[revTPSS] keatite (O₂Si) (P4₃2₁2, No. 96), substitutional Ga impurity at the Si site (site 1 of 2), 1/12 substitution: total spin magnetic moment of the cell = 1 Bohr magnetons, largest atomic spin magnetic moment = 0.138 Bohr magnetons
[DFT-LDA] tetragonal F₆KMnRb₂ (I4/m, No. 87), neutral Rb-site vacancy, 30-atom supercell, elemental reference states (remark: doubtful: it includes the strain energy of another functional's geometry): E_form = 3.54 eV
[HSE] rhombohedral Ba₂PdSe (R-3m, No. 166), neutral Ba-site vacancy, supercell size: 28 atoms (remark: doubtful): total spin magnetic moment of the cell = 1.999 Bohr magnetons
[BEEF-vdW] tetragonal La₆O₂Sn₃ (I4/mmm, No. 139): calculated band gap E_g = 0.00 eV
[GGA-PBEsol] Hf2MoPtSi2 (Pmn21): enthalpy of formation = -0.89 eV per atom
[HSE] tetragonal Hf₂Si₂Ti (P4/mbm, No. 127): calculated band gap E_g = 0.00 eV
[vdW-DF-C09] KMnTe2 (I-4m2), (100) surface, 10.7 Å film: net magnetic moment μ = 0.94 μB per atom
[r²SCAN] monoclinic AgCrP₂S₆ (P2/c, No. 13), substitutional Hg impurity at the Ag site, 1/4 substitution (remark: not the ground state; doubtful: it includes the strain energy of another functional's geometry): substitution energy E_sub = 0.85 eV
[PET-MAD-S 1.6 (machine-learned potential)] triclinic Au₂SSe₃SnSr (P1, No. 1): Hill-averaged shear modulus G_H = 8.28 GPa, Hill-averaged Young's modulus = 22.33 GPa, maximum phonon frequency at Γ (simulation cell) = 320.5 cm⁻¹, Poisson's ratio (Hill) = 0.348, isotropic aggregate V_P = 2.340 km/s, polycrystalline transverse sound velocity = 1.129 km/s
[r²SCAN] V2MoCr (P4/mmm), neutral V vacancy, 32-atom cell, from the pure elements: E_form = 3.69 eV
[HSE] Zr4ZnGa (I422), Al substituting for Ga, 1 in 4: DOS within ~0.4 eV of E_F = 0.660 states/eV per atom
[r²SCAN] SrN6 (Fddd), (010) surface, 14.4 Å film: surface energy per unit area = 0.40 J/m^2
[GGA-PBEsol] YB2C (Pbam), (010) surface, 13.6 Å film: surface energy per unit area = 3.02 J/m^2
[GGA-PBEsol] monoclinic Se₇Sn₅ (C2/m, No. 12), substitutional Bi impurity at the Sn site (site 3 of 3), Bi doping level: 6.67%: DOS within ~0.4 eV of E_F = 0.335 states/eV per atom
[DFT-LDA] cubic AlNY₃ (Pm-3m, No. 221): DOS within ~0.4 eV of E_F = 0.388 states/eV per atom
[PET-OMat-S (machine-learned potential)] orthorhombic CoCuSe₄Ti (Imma, No. 74): enthalpy of formation = -0.58 eV per atom
[MACE-MPA-0 (machine-learned potential)] monoclinic MgO₈P₂Sn (C2/m, No. 12): V/N = 12.0 Å^3/atom
[HSE12] rhombohedral Ni₂PtSi₃ (11-20) surface (R3m, No. 160), t_film = 7.4 Å: DOS within ~0.2 eV of E_F = 0.219 states/eV per atom
[HSE03] rhombohedral GaHf₂N (R3m, No. 160), neutral Ga-on-Hf antisite defect (site 1 of 2), supercell size: 28 atoms: DOS within ~0.4 eV of E_F = 0.299 states/eV per atom
[PBEsol+DMFT] NiSe (P-3m1), sheet, 1 layer: largest local d moment surviving at long times in the paramagnet = 0.112 Bohr magnetons, largest instantaneous d-shell magnetic moment = 1.076 Bohr magnetons, m*/m_band = 1.338
[r²SCAN+D3(BJ)] orthorhombic BaS₃V (110) surface (C222₁, No. 20), t_film = 22.9 Å (remark: doubtful: it includes the strain energy of another functional's geometry): surface energy per unit area = 0.39 J/m^2
[GGA-PBEsol] rhombohedral C₂CdNiO₆ (R-3, No. 148), substitutional Li impurity at the Ni site, 1/7 substitution: total spin magnetic moment of the cell = 11 Bohr magnetons, largest atomic spin magnetic moment = 1.491 Bohr magnetons
[HSE] RbC (Pnma), neutral C vacancy (5-fold site), 32-atom cell (remark: doubtful: two programs disagree under PBEsol): largest atomic spin magnetic moment = 1.561 Bohr magnetons
[r²SCAN+D3(BJ)] rhombohedral F₂ILa (R-3m, No. 166), neutral I-site vacancy, supercell size: 32 atoms: avg. 1NN radial relaxation around the defect (+ outward, − inward) = -0.017 Å, max. displacement of host atoms = 0.063 Å